DFT results

Formula & Space group & Functional & Doping-limit window width [eV] \\
\hline
Zn2GaSe3Br & P1 & derived from HSE06, and from the study of doping limits (r²SCAN+rVV10, against HSE06's band edges) & 1.01 \\
sulvanite Cu3NbSe4 & P-43m & derived from HSE06, and from the study of doping limits (r²SCAN+rVV10, against HSE06's band edges) & 2.02 \\
potassium tetrabromoplatinate(II) (K2PtBr4) & P4/mmm & derived from HSE06, and from the study of doping limits (r²SCAN+rVV10, against HSE06's band edges) & 1.64 \\